## polar orthorhombic (Pca21) ZrO₂ with In on 3.12% of the cation sites and Ta on 3.12% of the cation sites, stress-free, one quasi-random Zr30InTaO64 cell, lowest unconstrained path found for polarization reversal in 32 formula units
HSE06 on r2SCAN+rVV10 geometries results
remark: not checked against measurements
energy barrier for polarization reversal: 37.3 meV per formula unit

## Rh(CH2CHCH)(CO)2 adsorbed on Rh(111)
rev-vdW-DF2 results
remark: this method missed its lab check
formation energy ΔEf with respect to solid rhodium and gaseous CH₄, H₂O and H₂: 4.74 eV

## bare Ru(0001) surface, intact adsorbed SiH2, coverage 0.99 per nm²
r2SCAN on r2SCAN+rVV10 geometries results
remark: partly dissociated, with a bond stretched by over 18%; at best metastable, as a reacted form is lower
work function after adsorption: 4.90 eV

## H₂O adsorbed on OH-terminated amorphous InGaZnO₄ (6.9 OH nm⁻²), coverage 0.86 per nm², intact
r2SCAN+rVV10 results
remark: not checked against measurements; one small patch, and a learned potential made the glass; the surface is metastable, as it has a lower form
adsorption energy E_ads (negative = exothermic): -1.09 eV

## a-SiO₂ slab with 4.1 surface OH per nm², reaction [C5H9O2]* + MoO2Cl2 → Cl* + [C5H9O2]MoO2Cl at a full inhibitor layer of pivalic acid (bound by tBuCOOH + OH* → C5H9O2* + H2O; 2.8 per nm²), less one molecule per cell,, 1.45 nm² cell, gas at 10 Pa
transition-state theory on rev-vdW-DF2//r2SCAN+rVV10 results
remark: not checked against measurements; one patch of a glass that a learned potential made; the slab has a lower form; with estimated vibrations
log10 of the rate constant from the adsorbed state in s⁻¹ at 400 °C: 1.7

## GaAs [F4̄3m], ordered alloy with Be substituting for 1 of 8 Ga atoms, neutral Ga7BeAs8 cell of symmetry F-43m, in shear on (111) along [11-2], other stresses relaxed
DFT-PBEsol results
Cauchy shear stress at 21% shear strain: 4.55 GPa
Cauchy shear stress at 24.5% shear strain: 4.92 GPa
Cauchy shear stress at 28% shear strain: 5.19 GPa
Cauchy shear stress at 31.5% shear strain: 5.30 GPa
Cauchy shear stress at 35% shear strain: 5.24 GPa
Cauchy shear stress at 38.5% shear strain: 5.08 GPa

## wurtzite Al0.67Sc0.33N with Be on 8.33% of the cation sites and O on 8.33% of the anion sites, stress-free, one quasi-random Al28Sc16Be4N44O4 cell, single domain
DFT-PBEsol results
remark: the same calculation in r2SCAN+rVV10 missed its lab check; functionals disagree widely
clamped-film piezoelectric coefficient d33,f along c: 16.86 pm/V

## monocation [VO₂(C₂H₄O₂)(H₂O)₃]⁺ in water solution, distorted octahedral, singlet, ligand bound by 1 carboxyl O, protonated at carboxyl O; ligand, in any protonation state: acetate
ωB97M-V/SMD//B3LYP-D4 with no outer waters results
HOMO energy: -10.863 eV
orbital energy of the possibly diffuse LUMO: -0.589 eV
Gibbs energy of solvation in a continuum solvent: -347.7 kJ mol⁻¹
μ about the COM: 11.77 D

## alpha-Al2O3 [R-3c], La on Al's site, charge +2, spin 1, about C1 symmetry, nucleus: Al with 6 O at 1.84 to 1.98 Å, 1.88 Å from the atom with the most spin
DFT-HSE06 results
remark: the sign means little, as η is near 1
²⁷Al nuclear quadrupole coupling constant (NQCC): 1.37 MHz
asymmetry parameter η: 0.90

## dangling bond of N3≡Si• type near the Si₃N₄ interface with both polar faces of Al₀.₂₅Ga₀.₇₅N, 1.0 Å into the amorphous Si3N4 from interface 2, the N face, (000-1), of Al0.25Ga0.75N against Si3N4, total charge 0, reaction: Si• + H2O → Si-OH + H
RPBE + transition-state theory with a kT/h prefactor results
remark: one path at one site in one model; the released atom ends up bonded, not free; not checked against measurements
log10 kf (kf in s⁻¹, ZPE-corrected) at 125 °C: 1.4
log10 kf (kf in s⁻¹, ZPE-corrected) at 400 °C: 6.3
log10 of the backward rate constant in s⁻¹, including ZPE correction, at 125 °C: 4.6
log10 of the backward rate constant in s⁻¹, including ZPE correction, at 400 °C: 8.2

## gaseous AsHBr, name: bromohydridoarsenic
ωB97M-V without VV10//ωB97X-D3(BJ) results
μ: 1.50 D

## a-Ta₂O₅ slab with 4.7 surface OH per nm², reaction SiMe3(NMe2) → SiMe3* + NMe2* (SiMe3(NMe2) = (dimethylamino)trimethylsilane), 1.27 nm² cell
optB88-vdW//r2SCAN+rVV10 results
remark: not checked against measurements; one patch of a glass that a learned potential made; the slab has a lower form
energy of the adsorbed products relative to the separated reactants: -1.48 eV

## B2 IrAl, (111) top surface, current in that plane and perpendicular to [10-1], single crystal with fully diffuse surfaces
r2SCAN + a Boltzmann size-effect model results
remark: not checked against measurements; its bulk resistivity comes from a calculation that missed its lab check
ρ(295 K) of a square wire, w = h = 5 nm: 49.3 μΩ cm
ρ(295 K) of a square wire, w = h = 10 nm: 28.1 μΩ cm
ρ(295 K) of a square wire, w = h = 20 nm: 16.8 μΩ cm

## reaction GaClI₂(g) + e⁻ → GaClI⁺(g) + I(g) + 2e⁻
PBE0-D3(BJ)//ωB97X-D3(BJ) results
remark: not checked against measurements
thermochemical onset at 0 K: 10.59 eV

## a-InGaZnO (In:Ga:Zn = 4:1:1), In atom (neighbours O at 2.03, 2.06, 2.11, 2.18 and 2.28 Å; nearest metal Ga at 3.30 Å; 2.76 Å from the defect) at interstitial H (charge +1; as a hydroxyl; nearest metals In at 2.7 Å, Ga at 2.7 Å, In at 2.7 Å, In at 2.8 Å and In at 2.9 Å)
DFT-r2SCAN results
remark: such values missed their lab check, which had only other elements; a learned potential made the glass
¹¹⁵In quadrupolar coupling constant C_Q: 209 MHz
electric field gradient asymmetry parameter: 0.67

## transition state for diffusion of O into the Si-terminated MnP-type RhSi(011) surface, axes b < a < c, 1.3 O atoms/nm², between its most stable site up to 2.15 Å deep and that 2.15 to 4.3 Å deep
rev-vdW-DF2 results
O local-mode frequency, lower of two normal to the migration path, host frozen: 361 cm-1
higher of the two O vibrational frequencies perpendicular to the path (host atoms fixed): 597 cm-1